Calculated properties

We ran r2SCAN on Ba3NTe [Imma] and found that its enthalpy of formation is -1.18 eV per atom. We ran r2SCAN+rVV10 on MgHgO2 [R-3m] and found that its calculated direct band gap is 2.80 eV. When the (102) surface of InGa3As4 [I-42m] is calculated with r2SCAN+rVV10, the surface formation energy is 0.79 J m⁻². When Sc2GeTe4 [R-3m] is calculated with r2SCAN+rVV10, the ρ is 5.49 g/cc, the energy above the convex hull of competing phases is 76 meV atom⁻¹ and the cohesive energy per atom is 4.19 eV per atom. When Na$_2$Ca$_3$H$_2$(PO$_4$)$_2$ [P2$_1$/c] is calculated with r2SCAN, the enthalpy of formation is -2.44 eV per atom. When MoSi$_2$O$_7$ [Ima2] is calculated with r2SCAN+U, the calculated band gap is 3.57 eV. We ran r2SCAN+rVV10 on KLiAgSbS$_4$ [P$\bar{4}$2$_1$m] and found that its enthalpy of formation is -0.76 eV per atom. We ran HSE06 on Sr$_3$ZrSi$_2$O$_9$ [P$\bar{3}$m1] and found that its calculated band gap is 5.47 eV. We ran r2SCAN on Ba$_6$ZnAl$_9$ [P3m1] and found that its shear modulus μ is 22 GPa and its elastic modulus is 54 GPa. When Ba$_2$SrLa$_2$Cu$_2$Ti$_3$O$_{15}$ [Pc] is calculated with r2SCAN+U (remark: the crystal is unstable), the reaction energy for O$_2$ evolution is 0.77 eV per molecule. When Na$_6$Ga$_3$Al$_3$Te$_4$O$_{24}$ [I$\bar{4}$3d] is calculated with r2SCAN, the enthalpy of formation is -1.98 eV per atom. When AuInS2 [R-3m] is calculated with r2SCAN, the bulk modulus B is 69 GPa. We ran r2SCAN on CaMg$_4$O$_5$ [R$\bar{3}$m] and found that its enthalpy of formation is -2.96 eV per atom. When AlAsO$_4$ [P2$_1$/c] is calculated with r2SCAN+rVV10, the shear modulus μ is 161 GPa and the elastic modulus is 395 GPa. We ran DD-RSH-CAM with spin-orbit coupling on chalcopyrite CdSiAs2 [I-42d] and found that its calculated lowest direct band-to-band transition energy minus band gap in DD-RSH-CAM is 0.00 eV. When a Ti$_2$Be$_3$Ga(11$\bar{2}$1) slab [P6$_3$/mmc] is calculated with r2SCAN, the surface formation energy is 2.41 J m⁻². When Ag$_2$MgSnSe$_4$ [I$\bar{4}$] is calculated with r2SCAN+rVV10, the bulk modulus B is 51 GPa. When Hf3CBi [Cmcm] is calculated with r2SCAN, the volume per atom is 18.8 Å³/atom. We ran r2SCAN on an Ag$_8$PbMg$_{16}$CdGa$_6$S$_{32}$(1$\bar{1}$0) slab [P1] and found that its surface formation energy is 0.51 J m⁻². When Ag$_2$PbP$_2$ [Cmcm] is calculated with r2SCAN, the volume per atom is 21.7 Å³/atom. We ran r2SCAN on Sc$_4$C$_2$SbF$_2$ [P6$_3$/mmc] and found that its volume per atom is 14.7 Å³/atom. When K$_3$AgSn$_3$Se$_8$ [P4/nbm] is calculated with r2SCAN+rVV10, the enthalpy of formation is -0.79 eV per atom. When a Ti$_2$MoSi(111) slab [F$\bar{4}$3m] is calculated with r2SCAN, the surface formation energy is 1.85 J m⁻². When CoIrB$_4$ [Pmm2] is calculated with r2SCAN, the ρ is 9.49 g/cc, the energy above the convex hull of competing phases is 105 meV atom⁻¹, the cohesive energy per atom is 6.18 eV per atom and the total density of states (TDOS) at E$_F$ is 0.38 per eV per atom.